We ran MACE-MPA-0 (machine-learned potential) on ordered In$_{0.25}$Ga$_{0.75}$Ni in R$\bar{3}$m and found that its Hill-averaged shear modulus G$_{H}$ is 26.35 GPa, its polycrystalline Young's modulus (Hill) is 73.90 GPa, its C11 is 213.2 GPa, its C12 is 115.2 GPa, its C13 is 103.3 GPa and its C33 is 124.9 GPa.

We ran PET-OMat-S (machine-learned potential) on Co$_{3}$Ni$_{2}$ in P$\bar{3}$m1 and found that its Hill-averaged shear modulus G$_{H}$ is 89.52 GPa, its polycrystalline Young's modulus (Hill) is 227.4 GPa, its C11 is 300.8 GPa, its C12 is 111.8 GPa, its C13 is 81.28 GPa and its C33 is 335.4 GPa.

We ran SevenNet-0 (machine-learned potential) on BaCa2AlO4F in I4/mcm and found that its Hill-averaged shear modulus G$_{H}$ is 56.63 GPa, its polycrystalline Young's modulus (Hill) is 141.7 GPa, its C11 is 165.9 GPa, its C12 is 56.01 GPa, its C13 is 51.21 GPa and its C33 is 209.3 GPa.

We ran r2SCAN on LiCd$_{2}$GaTe$_{4}$ in I$\bar{4}$2m and found that its Hill-averaged shear modulus G$_{H}$ is 14.53 GPa, its polycrystalline Young's modulus (Hill) is 38.24 GPa, its C11 is 47.17 GPa, its C12 is 26.32 GPa and its C13 is 29.68 GPa.

When Rb2ScSbSe4 in P2/m is calculated with r2SCAN, the Hill-averaged shear modulus G$_{H}$ is 24.48 GPa, the polycrystalline Young's modulus (Hill) is 61.06 GPa, the VRH Poisson's ratio is 0.247, the polycrystalline longitudinal elastic wave velocity v$_{l}$ is 3.972 km/s and the v$_{t}$ (polycrystal) is 2.301 km/s.

When BSe (boron monoselenide) in R3m is calculated with LDA, the Hill-averaged shear modulus G$_{H}$ is 38.63 GPa, the polycrystalline Young's modulus (Hill) is 92.73 GPa, the C11 is 257.1 GPa, the C12 is 41.73 GPa and the C13 is 8.07 GPa.

We ran SevenNet-0+D3(BJ) (machine-learned potential) on Si$_{6}$H$_{16}$O$_{4}$P$_{2}$ in P$\bar{1}$ (remark: doubtful: it relaxed to a cell whose proportions differ from the given one's by over 8%) and found that its Hill-averaged shear modulus G$_{H}$ is 7.25 GPa, its polycrystalline Young's modulus (Hill) is 17.26 GPa and its VRH Poisson's ratio is 0.190.

We ran MACE-MPA-0 (machine-learned potential) on HfScIr$_{2}$ in Pm$\bar{3}$m and found that its Hill-averaged shear modulus G$_{H}$ is 33.33 GPa, its polycrystalline Young's modulus (Hill) is 93.70 GPa, its ω$_{max}$(Γ) of the simulation cell is 266.2 cm⁻¹, its total-energy difference E − E(ordered Fm$\bar{3}$m) is -1.222 meV/atom and its VRH Poisson's ratio is 0.406.

We ran r2SCAN on SrPbCl$_{6}$ in R$\bar{3}$ and found that its Hill-averaged shear modulus G$_{H}$ is 5.28 GPa, its polycrystalline Young's modulus (Hill) is 13.35 GPa, its C11 is 8.22 GPa, its C12 is 3.56 GPa and its C13 is 10.88 GPa.

We ran PBEsol on Ge$_{7}$S$_{5}$Se$_{2}$ in C2/m and found that its Hill-averaged shear modulus G$_{H}$ is 50.91 GPa, its polycrystalline Young's modulus (Hill) is 122.9 GPa, its VRH Poisson's ratio is 0.207, its polycrystalline longitudinal elastic wave velocity v$_{l}$ is 5.264 km/s, its v$_{t}$ (polycrystal) is 3.200 km/s and its θ$_{D}$^el is 389.6 K.

When Rb$_{2}$Cd$_{2}$AsBi in P4mm is calculated with PBEsol, the Hill-averaged shear modulus G$_{H}$ is 12.40 GPa, the polycrystalline Young's modulus (Hill) is 31.34 GPa, the C11 is 49.26 GPa, the C12 is 11.40 GPa, the C13 is 13.10 GPa and the C33 is 29.66 GPa.

We ran MACE-MPA-0 (machine-learned potential) on Ti$_{2}$NbGe$_{2}$ in P4/mbm and found that its Hill-averaged shear modulus G$_{H}$ is 90.84 GPa, its polycrystalline Young's modulus (Hill) is 228.6 GPa, its C11 is 306.9 GPa, its C12 is 107.0 GPa, its C13 is 100.3 GPa and its C33 is 213.2 GPa.

When EuCo4P3 in P4/mmm is calculated with SevenNet-0 (machine-learned potential), the Hill-averaged shear modulus G$_{H}$ is 38.35 GPa, the polycrystalline Young's modulus (Hill) is 103.0 GPa, the C11 is 207.7 GPa, the C12 is 72.08 GPa, the C13 is 76.61 GPa and the C33 is 137.0 GPa.

When AgPd$_{2}$Zn in P4/mmm (initial space group Cmmm) is calculated with PBEsol (remark: doubtful: differences from other cells or methods may come from unequal k-meshes, smearings or other settings), the Hill-averaged shear modulus G$_{H}$ is 43.99 GPa and the polycrystalline Young's modulus (Hill) is 120.9 GPa.

When La$_{2}$TaNbO$_{8}$ in C2 is calculated with SevenNet-l3i5 (machine-learned potential), the Hill-averaged shear modulus G$_{H}$ is 46.26 GPa, the polycrystalline Young's modulus (Hill) is 121.8 GPa, the VRH Poisson's ratio is 0.317, the polycrystalline longitudinal elastic wave velocity v$_{l}$ is 5.095 km/s, the v$_{t}$ (polycrystal) is 2.640 km/s and the θ$_{D}$^el is 363.6 K.

We ran HSE06 on CsCuF6 in R-3 and found that its Hill-averaged shear modulus G$_{H}$ is 4.64 GPa, its polycrystalline Young's modulus (Hill) is 12.10 GPa, its C11 is 16.76 GPa, its C12 is 5.83 GPa, its C13 is 5.24 GPa and its C33 is 27.99 GPa.

We ran PET-MAD-S 1.6 (machine-learned potential) on La$_{2}$Rh$_{3}$Ag in R$\bar{3}$m and found that its Hill-averaged shear modulus G$_{H}$ is 23.83 GPa, its polycrystalline Young's modulus (Hill) is 66.87 GPa, its C11 is 170.6 GPa, its C12 is 74.71 GPa, its C13 is 103.2 GPa and its C33 is 134.5 GPa.

When MnAu$_{5}$ in Pmmn is calculated with SevenNet-0 (machine-learned potential), the Hill-averaged shear modulus G$_{H}$ is 12.97 GPa, the polycrystalline Young's modulus (Hill) is 37.53 GPa, the VRH Poisson's ratio is 0.447, the polycrystalline longitudinal elastic wave velocity v$_{l}$ is 2.862 km/s, the v$_{t}$ (polycrystal) is 0.887 km/s and the θ$_{D}$^el is 116.0 K.

When Hf$_{3}$CrN$_{4}$ in R$\bar{3}$m is calculated with SevenNet-0 (machine-learned potential), the Hill-averaged shear modulus G$_{H}$ is 77.27 GPa, the polycrystalline Young's modulus (Hill) is 209.0 GPa, the C11 is 343.1 GPa, the C12 is 193.2 GPa, the C13 is 184.6 GPa and the C33 is 312.2 GPa.

When Cs$_{4}$Pd$_{2}$Te$_{3}$Se in C2/m (Cm chemical order, 0% hetero-pairs) is calculated with MACE-MPA-0 (machine-learned potential), the Hill-averaged shear modulus G$_{H}$ is 5.61 GPa, the polycrystalline Young's modulus (Hill) is 15.35 GPa, the ω$_{max}$(Γ) of the simulation cell is 185.2 cm⁻¹, the total-energy difference E − E(ordered Pm) is 1.426 meV/atom, the VRH Poisson's ratio is 0.369 and the polycrystalline longitudinal elastic wave velocity v$_{l}$ is 2.271 km/s.

When Mn$_{2}$Co$_{3}$Ga in P$\bar{3}$m1 is calculated with MACE-MPA-0 (machine-learned potential), the Hill-averaged shear modulus G$_{H}$ is 96.21 GPa, the polycrystalline Young's modulus (Hill) is 243.2 GPa, the C11 is 336.9 GPa, the C12 is 107.0 GPa, the C13 is 75.42 GPa and the C33 is 356.0 GPa.

We ran MACE-MPA-0 (machine-learned potential) on Ga2Al2PSb3 in C2 and found that its Hill-averaged shear modulus G$_{H}$ is 29.21 GPa, its polycrystalline Young's modulus (Hill) is 74.60 GPa, its VRH Poisson's ratio is 0.277, its hardness (Vickers, empirical estimate) is 4.411 GPa, its polycrystalline longitudinal elastic wave velocity v$_{l}$ is 4.580 km/s and its v$_{t}$ (polycrystal) is 2.543 km/s.

When Zr3C in P6322 is calculated with PBEsol, the Hill-averaged shear modulus G$_{H}$ is 54.52 GPa, the polycrystalline Young's modulus (Hill) is 143.5 GPa, the C11 is 209.3 GPa, the C12 is 91.02 GPa, the C13 is 88.99 GPa and the C33 is 214.7 GPa.

We ran r2SCAN on Ba2PbS3 in P-3m1 and found that its Hill-averaged shear modulus G$_{H}$ is 26.29 GPa, its polycrystalline Young's modulus (Hill) is 66.85 GPa, its C11 is 81.45 GPa, its C12 is 27.47 GPa and its C13 is 37.15 GPa.

We ran PET-OMat-S (machine-learned potential) on ZrFe$_{6}$Ge$_{4}$Si$_{2}$ in P6/mmm and found that its Hill-averaged shear modulus G$_{H}$ is 77.43 GPa, its polycrystalline Young's modulus (Hill) is 194.3 GPa, its VRH Poisson's ratio is 0.255, its polycrystalline longitudinal elastic wave velocity v$_{l}$ is 5.598 km/s, its v$_{t}$ (polycrystal) is 3.213 km/s and its θ$_{D}$^el is 450.0 K.

When Sr$_{2}$Rh$_{2}$Co in Immm is calculated with PET-OMat-S (machine-learned potential), the Hill-averaged shear modulus G$_{H}$ is 22.88 GPa, the polycrystalline Young's modulus (Hill) is 60.97 GPa, the VRH Poisson's ratio is 0.332, the polycrystalline longitudinal elastic wave velocity v$_{l}$ is 3.724 km/s, the v$_{t}$ (polycrystal) is 1.866 km/s and the θ$_{D}$^el is 221.6 K.

When Tl$_{2}$MnSiTe$_{4}$ in I$\bar{4}$2m is calculated with r2SCAN, the Hill-averaged shear modulus G$_{H}$ is 11.73 GPa, the polycrystalline Young's modulus (Hill) is 30.30 GPa, the maximum spin magnetic moment on a single atom is 4.503 μB, the VRH Poisson's ratio is 0.292, the polycrystalline longitudinal elastic wave velocity v$_{l}$ is 2.475 km/s and the v$_{t}$ (polycrystal) is 1.342 km/s.

When NbC (niobium monocarbide) in Immm (using the NbB cell parameters) is calculated with PET-OMat-S (machine-learned potential), the Hill-averaged shear modulus G$_{H}$ is 155.0 GPa, the polycrystalline Young's modulus (Hill) is 388.5 GPa, the VRH Poisson's ratio is 0.253, the polycrystalline longitudinal elastic wave velocity v$_{l}$ is 7.896 km/s, the v$_{t}$ (polycrystal) is 4.539 km/s and the θ$_{D}$^el is 663.4 K. As measured, unstrained NbC (B1, Fm-3m) has a shear modulus of 188 GPa (300 K). As measured, unstrained NbC (Fm-3m) has a Young's modulus of 580 GPa and a Debye temperature of 761 K (calorimetric, per gram-atom of alloy, low-temperature heat capacity). As measured, unstrained NbC (fcc, Fm-3m) has a Poisson's ratio of 0.21.

When SrCaZr$_{3}$O$_{8}$ in Cm is calculated with MACE-MPA-0 (machine-learned potential), the Hill-averaged shear modulus G$_{H}$ is 40.07 GPa, the polycrystalline Young's modulus (Hill) is 106.5 GPa, the VRH Poisson's ratio is 0.329, the polycrystalline longitudinal elastic wave velocity v$_{l}$ is 5.973 km/s, the v$_{t}$ (polycrystal) is 3.018 km/s and the θ$_{D}$^el is 405.1 K.

When Ag$_{6}$BiPS$_{6}$ in R3 is calculated with PET-OMAD-S (machine-learned potential), the Hill-averaged shear modulus G$_{H}$ is 7.81 GPa, the polycrystalline Young's modulus (Hill) is 21.96 GPa, the C11 is 56.98 GPa, the C12 is 39.34 GPa, the C13 is 26.81 GPa and the C33 is 53.00 GPa.

We ran PET-OMat-S (machine-learned potential) on Zr$_{3}$Pt$_{4}$As$_{4}$ in I$\bar{4}$2m (using the Zr$_{3}$Pt$_{4}$Sb$_{4}$ cell parameters) and found that its Hill-averaged shear modulus G$_{H}$ is 30.54 GPa, its polycrystalline Young's modulus (Hill) is 80.26 GPa, its C11 is 98.13 GPa, its C12 is 55.80 GPa, its C13 is 60.41 GPa and its C33 is 97.20 GPa.

When TaRuCo$_{2}$ in I4/mmm is calculated with PET-OMat-S (machine-learned potential), the Hill-averaged shear modulus G$_{H}$ is 120.8 GPa, the polycrystalline Young's modulus (Hill) is 308.6 GPa, the C11 is 348.9 GPa, the C12 is 204.7 GPa, the C13 is 162.5 GPa and the C33 is 331.6 GPa.